Simulation summary

Task: estimate the PBEsol result for Hf1 N2 Sc1 in #123.
Answer: longitudinal speed of sound in a polycrystal 7.401 km/s, transverse speed of sound in a polycrystal 4.517 km/s and elastic Debye temperature 664.1 K

When MgO (periclase, Fm-3m) is measured, the longitudinal speed of sound is 9.7 km/s (298 K, VRH aggregate from single-crystal moduli). When unstrained MgO (Fm-3m) is measured, the transverse speed of sound is 5.76 km/s (293 K). When unstrained MgO (periclase, Fm-3m) is measured, the Debye temperature is 946 K (single crystal).
Q: What does PBEsol give for MgO in Fm-3m (+3% shear strain between [110] and [001])?
A: The longitudinal speed of sound in a polycrystal is 9.520 km/s, the transverse speed of sound in a polycrystal is 5.907 km/s and the elastic Debye temperature is 919.7 K.